First-principles data

crystal, system, theory, "closest antimony–cadmium distance, charge state 0 [angstrom]", "Sb off-site displacement, q = 0 [angstrom]"
CdTe, Sb_Te, r2SCAN+rVV10, 2.73, 0.03